Simulation summary

r²SCAN gives Ge2 Li2 O7 Sn1 (space group #15) a ρ of 4.83 g/cm^3, a formation energy ΔE_cp relative to the most competing phases of 58 meV per atom and a cohesive energy of 4.77 eV/atom.
r²SCAN gives hafnon (HfSiO4) a ρ of 6.97 g/cm^3 and a formation energy ΔE_cp relative to the most competing phases of -41 meV per atom. Experimentally, HfSiO4 (I41/amd) has a density of 7 g/cm³ (tetragonal, 298 K).
r2SCAN+U gives F4 Fe1 (space group #15) a ρ of 3.09 g/cm^3.
r2SCAN+rVV10 predicts that H1 Lu1 Te1 (space group #187) has a ρ of 9.30 g/cm^3 and a cohesive energy of 4.37 eV/atom.
r²SCAN gives Ba1 Sb2 Zn2 (space group #164) (spin polarization neglected) a ρ of 5.84 g/cm^3, a cohesive energy of 2.64 eV/atom and an electronic DOS g(E_F) of 0.02 per eV per atom.
r²SCAN gives Ag2 Fe4 S5 Se2 (space group #5) a ρ of 4.36 g/cm^3, a formation energy ΔE_cp relative to the most competing phases of 33 meV per atom and a cohesive energy of 3.82 eV/atom.
r²SCAN gives Lu2Fe2Ga2C (space group C2/m) a ρ of 9.14 g/cm^3, a formation energy ΔE_cp relative to the most competing phases of -17 meV per atom, a cohesive energy of 4.92 eV/atom and an electronic DOS g(E_F) of 0.38 per eV per atom.
r²SCAN predicts that Li1 O4 Sc1 Ti1 (space group #74) has a ρ of 3.44 g/cm^3, a formation energy ΔE_cp relative to the most competing phases of 46 meV per atom and a cohesive energy of 6.36 eV/atom.
r²SCAN predicts that Eu2 O7 Ti2 (space group #12) has a ρ of 5.02 g/cm^3, a formation energy ΔE_cp relative to the most competing phases of 84 meV per atom and a cohesive energy of 6.32 eV/atom. In experiments on Eu2 O7 Ti2 (Fd-3m), the density is 6510 kg/m³, or 6.51 g/cm³.
r²SCAN predicts that Ca1 Gd2 O4 (space group #63) has a ρ of 6.76 g/cm^3, a formation energy ΔE_cp relative to the most competing phases of 92 meV per atom and a cohesive energy of 6.56 eV/atom.
GGA-PBE gives B2 Cr1 Mg1 O6 (space group #148) a ρ of 3.56 g/cm^3, a cohesive energy of 5.98 eV/atom and an electronic DOS g(E_F) of 0.23 per eV per atom.
GGA-PBE predicts that C1 Si1 (space group #164) (spin polarization neglected) has a ρ of 3.08 g/cm^3 and a cohesive energy of 6.24 eV/atom. When C1 Si1 (phase not stated) is measured, the density is 3.21 g/cm³ (300 K). When C1 Si1 (zinc blende, F-43m) is measured, the cohesive energy is 6.141 eV per atom.